(2×2)-O/Ru(0001), 0.25 ML in hcp hollow sites, band of the bend of CH bonded to two C and Ru (the 6th highest in wavenumber of 7 such; 4 modes per cell) at the reacting site after the step RuCp2 → Ru(C5H5)* + C5H5*, cell area 1.0 nm² / rev-vdW-DF2 (remark: such values missed their lab check in r2SCAN+rVV10; another conformer than in r2SCAN+rVV10; the product may have lower forms) / harmonic wavenumber (intensity-weighted mean): 873 cm-1
*MoO2Br2 → *MoO2Br + *Br on Mo(321) predosed with boron to 16.2 atoms nm⁻², surface cell area 1.11 nm² / harmonic transition-state theory on r2SCAN+rVV10//rev-vdW-DF2 (remark: the same calculation in rev-vdW-DF2 missed its lab check on clean surfaces' barriers; the search may have missed a lower arrangement of the layer; may be too fast, as any rise to the separated fragments isn't counted) / log10 of the reaction probability per collision from the gas (300 °C): 0.0
ordered Hf0.5Zr0.5O2 [Pc, #7], tungsten-silicon pair (W_Hf–Si_Hf), polar orthorhombic phase, Hf and Zr in alternate (001) planes, charge 0, spin 1, about C1 symmetry, nucleus: Si with 4 O at 1.65 to 1.70 Å, part of the defect, 4.15 Å from the atom with the most spin / r2SCAN on HSE06 geometries / net spin on the atom (in its Voronoi cell): 0.002 electrons
wurtzite GaN [P63mc, #186], vacancy-sulfur pair (V_Ga–S_N), charge 0, spin 1, about C1 symmetry, nucleus: Ga with 4 N at 1.93 to 1.97 Å, 1.93 Å from the atom with the most spin / HSE06 / quadrupole coupling eQVzz/h of ⁶⁹Ga: 16.7 MHz / field-gradient asymmetry η: 0.22 / net spin on the atom (in its Voronoi cell): -0.005 electrons / net s spin on the atom (in its PAW sphere): -0.005 electrons / net p spin on the atom (in its PAW sphere): -0.011 electrons / net d spin on the atom (in its PAW sphere): 0.008 electrons